compound, system, functional, remark, initial-state ΔBE(Zn 1s) vs. the Zn mean in the defect-free film [eV], "Zn 1s binding energy shift without final-state effects, relative to the same atom in the absence of the defect [eV]"
InGaZnO4 in the amorphous phase, "Zn atom (bonded to 4 O; 3.18 Å from the defect) at an O vacancy holding one H (charge +1; as H on metal; the missing O was bonded to 2 In, 1 Ga and 1 Zn; nearest metals In at 2.0 Å, Zn at 2.1 Å, Ga at 2.2 Å, In at 2.8 Å and Zn at 3.2 Å)", r2SCAN, "not checked against measurements; a learned potential made the glass; without the cell's charged background, about 0.2 eV higher per unit of positive charge; with the core hole its sign may differ", 0.06, 0.14